First-principles data

When Mn incorporated on the Rh sublattice (MnRh) in rhodium aluminide (Pm-3m, cubic) (chemical potentials bounded by the elemental phases or spontaneous vacancy formation, competing compounds not considered) is calculated with r²SCAN (remark: not checked against measurements), the solution energy of Mn under Rh-rich conditions, relative to bulk Mn is 1.73 eV and the solution energy of Mn under Al-rich conditions, relative to bulk Mn is -0.05 eV. We ran r²SCAN+rVV10 on r²SCAN geometries on amorphous La2Si2O7 with one added Ir atom (total cell charge 0, mean over cells of the lowest-energy site) (remark: not checked against measurements; a learned potential made the glass) and found that its solution energy relative to bulk Ir is 3.20 eV and its solution energy relative to an isolated Ir atom is -4.37 eV. When one Br atom captured by the N monovacancy in tantalum nitride (P-6m2, hexagonal) (Br coordinated by 6 Ta and 8 N, vacancy formation energy included, Br referenced to Br2 gas and removed N to elemental N) is calculated with r²SCAN (remark: not checked against measurements), the energy of solution ΔE_sol (ZPE not included) is 8.37 eV and the ZPE-corrected solution energy is 8.43 eV. When a N interstitial (N(i)) in niobium monocarbide (Fm-3m, cubic) (most stable configuration, N chemical potential from NH3 (reactant) and H2 (product)) is calculated with PBEsol on rescaled r²SCAN geometries (remark: not checked against measurements; the defect's cell may have distorted, which slightly raises its energy), the energy of solution ΔE_sol (ZPE not included) is 4.77 eV and the solution energy including r2SCAN zero-point energy is 4.34 eV.